Computed values

Formula, Symmetry, Case, Method, Remark, Result, expt.
rhombohedral H6Na3O7Ta, R3, -, HSE06, -, calculated minimum direct band gap 6.272 eV, -
rhombohedral CCrNbSi, R3m, under 3 GPa, PBEsol, -, net spin moment 0.06 Bohr magnetons per atom, -
B3 AlAs, -, +1.6% (110) biaxial strain, PBE, -, harmonic mean of the directional hole effective masses 0.212 m0; elastic strain energy 5.237 meV atom⁻¹; avg. in-plane stress (+ = tension) 2.209 GPa, -
orthorhombic C4Mn5Rh8, Amm2, -, PBE, -, lattice constant a 2.821 angstrom; b lattice parameter 17.82 angstrom; cell parameter along the c axis 8.342 angstrom, -
tetragonal Bi2IO4Pr, P4/mmm, -, PBE+U, -, net spin moment 0.25 Bohr magnetons per atom, -
trigonal MoN2Nb, P3m1, under 10 GPa, r2SCAN+rVV10, -, DOS near EF (about ±0.4 eV) 0.541 states/eV per atom, -
monoclinic GeN4Si2, P21/m, -, PBE, -, lattice constant a 7.788 angstrom; b lattice parameter 2.983 angstrom; cell parameter along the c axis 7.819 angstrom; mass per unit volume 3.888 g/cc; average nearest-neighbor distance ⟨dNN⟩ 1.757 angstrom; β (conventional cell) 119.7 °, -
InGaSSe, -, sheet, PBEsol, -, ionisation energy 5.84 eV, -
orthorhombic PdSi, -, -, PBE, doubtful: it includes the strain energy of another functional's geometry, ΔEf -0.53 eV atom⁻¹, formation enthalpy = -57.8 kJ/mol
orthorhombic Ba2FeO6V, Pmm2, -, PBEsol, -, V/N 12.2 Å³ per atom, -
monoclinic CrMo3N2, C2/m, -, LDA, -, mass per unit volume 9.214 g/cc; average nearest-neighbor distance ⟨dNN⟩ 2.008 angstrom; lattice constant a 8.932 angstrom; b lattice parameter 4.134 angstrom; cell parameter along the c axis 8.034 angstrom; β (conventional cell) 116.6 °, -
Si2N2O, Cmc21, +1% uniaxial strain along [100], PBE, -, lowest optical phonon frequency at Γ (imaginary shown as negative) 179.2 cm-1, -